{"compound": "Ba₂CuO₆Os", "space_group": "I4/mmm", "method": "r2SCAN+U", "Bader partial charge averaged over Ba sites [e]": 1.61, "Bader partial charge averaged over Cu sites [e]": 1.26, "Bader partial charge averaged over Os sites [e]": 2.50, "Bader partial charge averaged over O sites [e]": -1.16}
{"compound": "PtRhVW", "space_group": "Pmmm", "method": "r2SCAN", "Bader partial charge averaged over V sites [e]": 1.13, "Bader partial charge averaged over W sites [e]": 0.67, "Bader partial charge averaged over Rh sites [e]": -0.62, "Bader partial charge averaged over Pt sites [e]": -1.18}
{"compound": "C14H10N4", "space_group": "P21/c", "method": "r2SCAN+rVV10", "Bader partial charge averaged over C sites [e]": 0.29, "Bader partial charge averaged over H sites [e]": 0.12, "Bader partial charge averaged over N sites [e]": -1.32}
{"compound": "Ag₂Na₂NpTe₄", "space_group": "C2/m", "method": "r2SCAN+rVV10", "Bader partial charge averaged over Na sites [e]": 0.86, "Bader partial charge averaged over Ag sites [e]": 0.05, "Bader partial charge averaged over Np sites [e]": 1.68, "Bader partial charge averaged over Te sites [e]": -0.88}
{"compound": "La3AgAl3", "space_group": "C2/m", "method": "r2SCAN", "Bader partial charge averaged over La sites [e]": 1.11, "Bader partial charge averaged over Ag sites [e]": -1.41, "Bader partial charge averaged over Al sites [e]": -0.64}
{"compound": "cubic SbTi₃", "method": "r2SCAN", "Bader partial charge averaged over Ti sites [e]": 0.60, "Bader partial charge averaged over Sb sites [e]": -1.80}
{"compound": "Ga₂MgTi₂", "space_group": "P4/mbm", "method": "r2SCAN", "Bader partial charge averaged over Mg sites [e]": 1.49, "Bader partial charge averaged over Ti sites [e]": 1.05, "Bader partial charge averaged over Ga sites [e]": -1.79}
{"compound": "Nd2ONBr", "space_group": "P3m1", "method": "r2SCAN", "Bader partial charge averaged over Nd sites [e]": 1.98, "Bader partial charge averaged over O sites [e]": -1.40, "Bader partial charge averaged over N sites [e]": -1.77, "Bader partial charge averaged over Br sites [e]": -0.80}
{"compound": "NiSi₃Th", "space_group": "Cmmm", "method": "r2SCAN", "Bader partial charge averaged over Th sites [e]": 1.69, "Bader partial charge averaged over Ni sites [e]": -0.80, "Bader partial charge averaged over Si sites [e]": -0.30}
{"compound": "Au₅GaZn", "space_group": "Cmcm", "method": "r2SCAN", "Bader partial charge averaged over Au sites [e]": -0.30, "Bader partial charge averaged over Zn sites [e]": 0.69, "Bader partial charge averaged over Ga sites [e]": 0.78}
{"compound": "MnCo2Zn", "space_group": "Imm2", "method": "r2SCAN", "Bader partial charge averaged over Mn sites [e]": 0.48, "Bader partial charge averaged over Co sites [e]": -0.23, "Bader partial charge averaged over Zn sites [e]": -0.03}
{"compound": "Ca₃PdZn₂", "space_group": "Pnma", "method": "r2SCAN", "Bader partial charge averaged over Ca sites [e]": 1.31, "Bader partial charge averaged over Pd sites [e]": -1.55, "Bader partial charge averaged over Zn sites [e]": -1.19}
{"compound": "Ag₂O₁₂P₄Sr", "space_group": "P4/nbm", "method": "r2SCAN", "Bader partial charge averaged over Ag sites [e]": 0.76, "Bader partial charge averaged over Sr sites [e]": 1.73, "Bader partial charge averaged over P sites [e]": 3.86, "Bader partial charge averaged over O sites [e]": -1.56}
{"compound": "Y2HfO5", "space_group": "Pnma", "method": "r2SCAN", "Bader partial charge averaged over Y sites [e]": 2.26, "Bader partial charge averaged over Hf sites [e]": 2.60, "Bader partial charge averaged over O sites [e]": -1.42}
{"compound": "B₆Fe₂₁Zr₂", "space_group": "Fm3̄m", "method": "r2SCAN", "Bader partial charge averaged over Zr sites [e]": 1.47, "Bader partial charge averaged over Fe sites [e]": 0.13, "Bader partial charge averaged over B sites [e]": -0.93}
{"compound": "B₅LiNa₂O₁₄P₂", "space_group": "P2₁/m", "method": "r2SCAN", "Bader partial charge averaged over Na sites [e]": 0.91, "Bader partial charge averaged over Li sites [e]": 0.91, "Bader partial charge averaged over B sites [e]": 2.44, "Bader partial charge averaged over P sites [e]": 3.89, "Bader partial charge averaged over O sites [e]": -1.62}